With PBEsol, we obtain for BiScNa2S4 (space group P2/m) a volume per atom of 22 Å^3/atom.

With PET-MAD-S 1.6 (machine-learned potential), we obtain for Zn4Mg2S5Te (space group P3) a Voigt–Reuss–Hill shear modulus of 25.59 GPa, a Hill Young's modulus E_H of 67.64 GPa, an elastic stiffness c11 of 101.2 GPa, an elastic stiffness c12 of 49.14 GPa, an elastic stiffness c13 of 40.65 GPa and an elastic stiffness c33 of 105.6 GPa.

Calculations on InAl3PAs3 (space group Cm) with PBEsol yield a density of states within about 0.4 eV of the Fermi energy of 0.394 states/eV per atom, a largest normal-mode wavenumber at the simulation cell's Brillouin-zone center of 279.6 cm-1 and an energy of mixing ΔE_mix (reference states: In4PAs3 and Al4PAs3, both in space group C2/m) of 16.67 meV atom⁻¹.

With PBEsol, we obtain for InFeNAs (space group R3m) a volume per atom of 16 Å^3/atom.

With PET-OMat-S (machine-learned potential), we obtain for Bi2SnSr2 (space group Cmc21) a minimum optical phonon frequency ω_min at the Γ point (imaginary modes negative) of 25.54 cm-1.

Calculations on Nb2ZrSe4Te2 (space group P3m1) with HSE06+D3(BJ) yield a calculated band gap of 0.0 eV.

With HSE06, we obtain for SnCa2SrO (space group P4/mmm) (remark: without LO-TO splitting) a highest phonon wavenumber at q = 0 (without LO–TO splitting) of 314 cm-1.

Calculations on Ga2InN3 (space group Imm2) (under biaxial strain of +2% in the (100) plane) with GFN1-xTB (tight binding) yield a volume per atom of 14 Å^3/atom.

With PET-OMAD-S (machine-learned potential), we obtain for Ti2Pt2GePb (space group R3m) a Voigt–Reuss–Hill shear modulus of 54.73 GPa, a Hill Young's modulus E_H of 145.8 GPa, an elastic stiffness c11 of 221.6 GPa, an elastic stiffness c12 of 108.5 GPa, an elastic stiffness c13 of 101.9 GPa and an elastic stiffness c33 of 230.1 GPa.

With GW (G₀W₀@PBEsol), we obtain for InCsO2 (space group R-3m) (constrained to the RbInO2 lattice) a calculated minimum vertical band gap of 3.779 eV.

With GLLB-SC, we obtain for ZrSi3C4 (space group P-4m2) an electron effective mass of 0.40 m_0.

Calculations on Rh2VMg (space group P4/mmm) with PET-OMat-S (machine-learned potential) yield an elastic stiffness c44 of 82.81 GPa, a Poisson's ratio ν_H in the Hill approximation of 0.300, a longitudinal sound speed in the polycrystalline material of 5.196 km/s, a S-wave velocity of the polycrystalline material of 2.777 km/s and a Θ_D (elastic) of 378.0 K.

Calculations on NbTa2Mo3C6 (space group P-3m1) with HSE06 yield a calculated band gap of 0.0 eV.

Calculations on Mn2OSe (space group I-42d) (constrained to the Zn2OSe lattice) with HSE06 (remark: doubtful) yield a calculated band gap of 1.2 eV.

With optB86b-vdW+SOC, we obtain for AlFeLa2O6 (space group I4/m) (under biaxial strain of +3% in the (001) plane, other dimensions fixed) (remark: not the ground state) a magnetization M of 0.5 μ_B/atom.

Calculations on OsLaSi3 (space group I4mm) (under biaxial strain of -3% in the (001) plane, other dimensions fixed) with PBEsol yield a minimum optical phonon frequency ω_min at the Γ point (imaginary modes negative) of 131.5 cm-1.

With r2SCAN, we obtain for SnIn6ZnN8 (space group P-42m) an enthalpy of formation of -0.1 eV atom⁻¹.

With PBEsol, we obtain for OsMn5 (space group Cmmm) (remark: doubtful) a volume per atom of 11 Å^3/atom.

With mBEEF, we obtain for Sn2GeSi2 (space group R-3m) (-0.8% biaxial strain in the (0001) plane) a density of states within about 0.2 eV of the Fermi energy of 0.093 states/eV per atom.

With MACE-MPA-0 (machine-learned potential), we obtain for Sn2Pt5 (space group P4/mmm) an enthalpy of formation of -0.3 eV atom⁻¹.

With PBEsol, we obtain for CrTa3 (space group Pm-3n) (constrained to the Mo3Cr lattice) (remark: doubtful: two programs disagree under PBEsol) a maximum atom-resolved spin moment of 0.061 μ_B.

Calculations on ScZrRuCo (space group P4mm) with AM05 yield a volume per atom of 16 Å^3/atom.

With WC, we obtain for Sn3Be3Se4Te2 (space group P3m1) (remark: doubtful: it includes the strain energy of another functional's geometry) an enthalpy of formation of -0.3 eV atom⁻¹.

Calculations on Mg4Se3Te (space group R3m) with BEEF-vdW yield an elastic stiffness c13 of 25.62 GPa, an elastic stiffness c33 of 72.22 GPa, an elastic stiffness c44 of 13.71 GPa, a Poisson's ratio ν_H in the Hill approximation of 0.327, a longitudinal sound speed in the polycrystalline material of 4.333 km/s and a S-wave velocity of the polycrystalline material of 2.195 km/s.

Calculations on TlMoOCl4 (space group C2) with r²SCAN+rVV10 yield a unit-cell edge length a of 11.80 Å, a b of 4.042 Å, a c lattice constant of 7.334 Å, a volumetric mass density of 4.617 g/cm^3, an average nearest-neighbour interatomic distance of 2.287 Å and an interaxial angle β in the conventional cell of 109.6 degrees.

With r²SCAN+D3(BJ)-ATM, we obtain for rubidium hexafluorotantalate(V) (RbTaF6) (space group Fm-3m) (-1% strain applied along the [001] axis) (remark: without LO-TO splitting) a highest phonon wavenumber at q = 0 (without LO–TO splitting) of 697 cm-1.

With r²SCAN+D3(BJ)-ATM, we obtain for AgCuMgSnTe4 (space group I-4) (+1% uniaxial strain along [001]) an elastic strain energy of 0.277 meV atom⁻¹ and a uniaxial tensile stress (negative in compression) of 0.288 GPa.

Calculations on Al5AgPd4 (space group P4/mmm) with HSE03 yield a calculated band gap of 0.0 eV.

With SevenNet-0 (machine-learned potential), we obtain for InCuSiGeO6 (space group R3) a bulk modulus of 148 GPa.

With r2SCAN, we obtain for Cr2Ta2C3 (space group C2/m) (+3% biaxial strain in the (010) plane, other dimensions held) a minimum optical phonon frequency ω_min at the Γ point (imaginary modes negative) of 114.6 cm-1.

Calculations on InPd2 (space group R3m) with PET-OMAD-S (machine-learned potential) yield an elastic stiffness c44 of 59.21 GPa, a Poisson's ratio ν_H in the Hill approximation of 0.370, a longitudinal sound speed in the polycrystalline material of 4.052 km/s, a S-wave velocity of the polycrystalline material of 1.839 km/s and a Θ_D (elastic) of 241.3 K.

Calculations on Ti5NbC6 (space group P-3m1) (-1.5% strain applied along the [0001] axis) with HISS yield a density of states within about 0.4 eV of the Fermi energy of 0.140 states/eV per atom, an elastic strain energy of 3.929 meV atom⁻¹ and a uniaxial tensile stress (negative in compression) of -8.450 GPa.